compound, space group, functional, calculated absorption onset relative to the band gap [eV], photon energy hν at the 10 per micron onset of direct absorption [eV], direct-transition absorption coefficient α(589 nm) [per μm], "ideal solar cell efficiency η (thickness L = 0.5 μm, direct absorption) [%]"
Ag₂HgBr₃Cl, #8, r²SCAN+rVV10 shifted to the HSE06 gap, 0.66, 3.07, 0.15, 10.9
Li4V5O10, P1, r²SCAN+U shifted to the HSE06 gap, 0.05, 2.25, 0.00, 17.4
RbTlPuCl₆, #163, r²SCAN+rVV10 shifted to the HSE06 gap, 0.12, 4.21, 0.00, 14.3
Rb₂YScSe₄, #10, r²SCAN+rVV10 shifted to the HSE06 gap, 0.73, 3.35, 0.00, 4.3
Ba₂ThCd₂Sb₄, #12, r²SCAN+rVV10 shifted to the HSE06 gap, 0.31, 1.46, 27, 3.5
CsScGeS₃, #11, r²SCAN+rVV10 shifted to the HSE06 gap, 0.10, 2.63, 3.6, 23.8
Rb₂BiPuSe₄, #10, r²SCAN+rVV10 shifted to the HSE06 gap, 0.50, 3.58, 0.0071, 10.3
silver gallium disulfide (AgGaS₂), #33, r²SCAN shifted to the HSE06 gap, 0.11, 3.71, 0.00, 12.6
Ba₄PuS₆, #167, r²SCAN+rVV10 shifted to the HSE06 gap, 0.33, 3.04, 0.00, 11.4
NaBeCrSe3, Cmcm, r²SCAN shifted to the HSE06 gap, 0.10, 1.83, 14, 26.1
Y₂CrN₄, #11, r²SCAN shifted to the HSE06 gap, 0.57, 3.06, 0.00, 7.7
Pb₃SnBr₆Cl₂, #12, r²SCAN shifted to the HSE06 gap + spin-orbit coupling, 0.25, 2.89, 0.00, 12.6
MgMn2S4, P2/m, r²SCAN shifted to the HSE06 gap, 0.33, 1.65, 34, 23.1
RaPbSe₂, #25, r²SCAN shifted to the HSE06 gap + spin-orbit coupling, 0.14, 1.84, 21, 27.4
ordered Mg₀.₅Zn₀.₅Po, #122, r²SCAN shifted to the HSE06 gap + spin-orbit coupling, 0.00, 2.11, 10, 11.7
La₂H₄Po, #166, r²SCAN shifted to the HSE06 gap, 0.31, 2.53, 0.00, 11.7
HgSb₂S₄, #12, r²SCAN+rVV10 shifted to the HSE06 gap, 0.48, 2.43, 0.32, 15.2
YCu3Te3, Pnnm, r²SCAN shifted to the HSE06 gap, 0.37, 1.87, 22, 23.4
zinc monoselenide (ZnSe), #136, r²SCAN shifted to the HSE06 gap, 0.04, 3.88, 0.00, 10.7
barium indium niobate (Ba₂InNbO₆), #123, r²SCAN shifted to the HSE06 gap, 2.64, 4.60, 0.00, 0.2
La4Co3MnO12, P-1, r²SCAN+U shifted to the HSE06 gap, 0.21, 1.41, 24, 26.9
BaMnNpO₅, #15, r²SCAN+U shifted to the HSE06 gap, 0.33, 2.95, 0.00, 7.5
BaBi₂S₄, #174, r²SCAN+rVV10 shifted to the HSE06 gap, 0.09, 2.68, 2.7, 22.9
Li2BaPu2O7, I4/mmm, r²SCAN shifted to the HSE06 gap, 0.23, 3.62, 0.00, 6.7